Calculated properties

tetragonal Mg3 Y2 (110) surface (space group #123), 10.5 Å film by PBEsol -> work function φ 3.6 eV
tetragonal Ba1 Ge1 Mg4 Si2 (space group #123), neutral Ba vacancy defect (VBa), 32-atom cell by mBEEF -> density of electronic states g(E) within roughly 0.4 eV on either side of the Fermi level 0.222 states/eV per atom
monoclinic Ag2 Ga1 Sr2 (100) surface (space group #15), 20.0 Å film by HISS -> calculated energy band gap 0.0 eV
tetragonal Mg1 S1 Se2 Zn2 (space group #119) by PBEsol -> electron effective mass 0.15 mₑ
monoclinic Al1 As5 Ga5 Sb1 (space group #8), S replacing Sb (SSb), 1 in 4 by LDA (remark: doubtful: it includes the strain energy of another functional's geometry) -> substitution energy E_sub -0.9 eV
NbCo2Te3 (space group P21/m) by rVV10 -> density of electronic states g(E) within roughly 0.4 eV on either side of the Fermi level 0.772 states/eV per atom, electron spin polarization in an energy window around EF -32.80 %, maximum site-projected spin moment 1.252 μB
monoclinic Cu1 Pd1 Te4 (space group #10) by PBEsol (remark: doubtful: this method may have relaxed the cell to another structure than the given one) -> density of electronic states g(E) within roughly 0.4 eV on either side of the Fermi level 0.547 states/eV per atom
tetragonal Ir1 Ni1 Sb2 Sr1 (100) surface (space group #129), 11.4 Å film by HISS -> work function φ 4.2 eV
orthorhombic Nb13 W3 (space group #38), neutral W vacancy defect (VW) (next to 7 Nb and 1 W), 32-atom cell by optPBE-vdW -> density of electronic states g(E) within roughly 0.4 eV on either side of the Fermi level 1.168 states/eV per atom
D019 Fe3Ga (space group #194), Au replacing Ga (AuGa), 1 in 6 by PBEsol+DMFT -> largest persistent d-electron local moment in the paramagnet 1.798 μB, largest equal-time local magnetic moment of any d shell 2.362 μB
monoclinic B1 Ba1 Se4 Y1 (space group #11), La replacing Ba (LaBa), 1 in 8 by AM05 -> calculated largest gap near EF 1.179 eV, calculated highest occupied to lowest unoccupied eigenvalue gap 0.000 eV
monoclinic Ir1 La2 Na1 O6 (space group #14), neutral O vacancy defect (VO) (site 3 of 3), 40-atom cell, from the pure elements by HSE06 (remark: doubtful: it includes the strain energy of another functional's geometry) -> defect formation enthalpy ΔHf 3.7 eV
ZrSbSe (space group C2/m), Ge substituting for Sb, 1 in 10 by r2SCAN+SOC -> density of electronic states g(E) within roughly 0.4 eV on either side of the Fermi level 0.219 states/eV per atom
anti-NiAs-type niobium nitride, W replacing Nb (WNb), 1 in 18 by OFR2 (remark: doubtful: it includes the strain energy of another functional's geometry) -> substitution energy E_sub 2.1 eV
stannite Cu2ZnGeTe4, Rh replacing Ge (RhGe), 1 in 5 by HSE06 (remark: doubtful) -> calculated largest gap near EF 0.694 eV, calculated highest occupied to lowest unoccupied eigenvalue gap 0.000 eV
tetragonal As2 Ca1 Cu2 (100) surface (space group #129), 6.2 Å film by r2SCAN+SOC -> density of electronic states g(E) within roughly 0.2 eV on either side of the Fermi level 0.521 states/eV per atom